Simulation summary

formula, space group, functional, remark, result
rhombohedral barium rhodium tin arsenide (Ba2Rh6SnAs), "R-3, No. 148", r2SCAN, -, stiffness matrix element C11 184 GPa; stiffness matrix element C12 89.3 GPa; stiffness matrix element C13 76.2 GPa; stiffness matrix element C33 169 GPa; stiffness matrix element C44 16.8 GPa; stiffness matrix element C14 -1.1 GPa
orthorhombic hafnium niobium germanide (Hf2Nb3Ge4), "Pnma, No. 62", r2SCAN, -, stiffness matrix element C11 302 GPa; stiffness matrix element C12 97.0 GPa; stiffness matrix element C13 96.1 GPa; stiffness matrix element C22 304 GPa; stiffness matrix element C23 118 GPa; stiffness matrix element C33 295 GPa
tetragonal magnesium iridium tantalum oxide (MgIrTaO6), "P42nm, No. 102", r2SCAN, -, stiffness matrix element C11 262 GPa; stiffness matrix element C12 180 GPa; stiffness matrix element C13 143 GPa; stiffness matrix element C33 363 GPa; stiffness matrix element C44 103 GPa; stiffness matrix element C66 194 GPa
tetragonal intermetallic Pd2PtIn, "P4/mmm, No. 123", r2SCAN, -, stiffness matrix element C11 220 GPa; stiffness matrix element C12 160 GPa; stiffness matrix element C13 159 GPa; stiffness matrix element C33 220 GPa; stiffness matrix element C44 78.1 GPa; stiffness matrix element C66 67.5 GPa
monoclinic Zr8O2N3, "C2/m, No. 12", r2SCAN, -, stiffness matrix element C46 3.7 GPa
monoclinic chromium titanium oxide (CrTiO4), "P2/c, No. 13", r²SCAN+U, -, stiffness matrix element C44 90.5 GPa; stiffness matrix element C55 147 GPa; stiffness matrix element C66 115 GPa; stiffness matrix element C15 5.7 GPa; stiffness matrix element C25 -22.9 GPa; stiffness matrix element C35 -12.1 GPa
La2Au3Al4Si2, Cmmm, r2SCAN, -, stiffness matrix element C11 166 GPa; stiffness matrix element C12 78.8 GPa; stiffness matrix element C13 66.2 GPa; stiffness matrix element C22 183 GPa; stiffness matrix element C23 71.9 GPa; stiffness matrix element C33 166 GPa
CuMnCrSe4, Imma, r2SCAN, -, stiffness matrix element C44 32.9 GPa; stiffness matrix element C55 32.8 GPa; stiffness matrix element C66 25.5 GPa
rhombohedral titanium nitride (TiN), "R3m, No. 160", r2SCAN, -, stiffness matrix element C11 567 GPa; stiffness matrix element C12 137 GPa; stiffness matrix element C13 135 GPa; stiffness matrix element C33 656 GPa; stiffness matrix element C44 160 GPa; stiffness matrix element C14 -8.0 GPa
monoclinic bismuth selenide (BiSe2), "C2/m, No. 12", r²SCAN+rVV10, -, stiffness matrix element C44 35.3 GPa; stiffness matrix element C55 6.8 GPa; stiffness matrix element C66 10.6 GPa; stiffness matrix element C15 2.2 GPa; stiffness matrix element C25 -6.3 GPa; stiffness matrix element C35 -6.1 GPa
tetragonal intermetallic Fe3Ni, "P4/mmm, No. 123", r2SCAN, elastically unstable, stiffness matrix element C11 280 GPa; stiffness matrix element C12 80.6 GPa; stiffness matrix element C13 156 GPa; stiffness matrix element C33 273 GPa; stiffness matrix element C44 57.5 GPa; stiffness matrix element C66 -1.9 GPa
rhombohedral intermetallic BaRh2Zn, "R-3m, No. 166", r2SCAN, -, stiffness matrix element C11 189 GPa; stiffness matrix element C12 84.3 GPa; stiffness matrix element C13 23.5 GPa; stiffness matrix element C33 115 GPa; stiffness matrix element C44 10.1 GPa; stiffness matrix element C14 -1.2 GPa
orthorhombic barium scandium sulfide (BaSc2S4), "Cmcm, No. 63", r2SCAN, -, stiffness matrix element C44 38.3 GPa; stiffness matrix element C55 42.6 GPa; stiffness matrix element C66 49.5 GPa
monoclinic ZnGa2Te2Se2, "C2, No. 5", r²SCAN+rVV10, -, stiffness matrix element C46 0.1 GPa
rhombohedral intermetallic WCr2Rh9, "R3m, No. 160", r2SCAN, -, stiffness matrix element C11 462 GPa; stiffness matrix element C12 158 GPa; stiffness matrix element C13 145 GPa; stiffness matrix element C33 491 GPa; stiffness matrix element C44 112 GPa; stiffness matrix element C14 -10.8 GPa
ZnSnTeO6, P-31c, r2SCAN, -, stiffness matrix element C11 293 GPa; stiffness matrix element C12 152 GPa; stiffness matrix element C13 73.9 GPa; stiffness matrix element C33 165 GPa; stiffness matrix element C44 42.1 GPa; stiffness matrix element C15 -16.9 GPa